Computed values

compound	space group	method	magnetic moment [μ_B/atom]
monoclinic Bi2Ni	C2/m	r2SCAN+rVV10	0.00
rhombohedral Ga7Ag8SbO16	R-3m	hybrid DFT (HSE06)	0.00
CsGeI3	R3m	r2SCAN+rVV10	0.00
monoclinic AlFe5Si4	P21	DFT (r2SCAN)	0.64